DFT results

When a surface Ir atom (bonded to 9 Ir, and to N of the adsorbate; 0.2 Å above the adsorbate-free surface's top heavy atom) beside intact adsorbed NF3 on clean Ir(111) surface (0.98 nm⁻² coverage) is calculated with PBEsol ΔSCF on r²SCAN+rVV10 geometries (remark: its lab check passed, but had no case like this; at best metastable, as a reacted form is lower), the binding energy of the Ir 4f7/2 photoemission line (zero at the Fermi level, calibrated using one measured line) is 60.78 eV and the Ir 4f7/2 chemical shift referenced to the substrate's own Ir 4f7/2 line is -0.03 eV.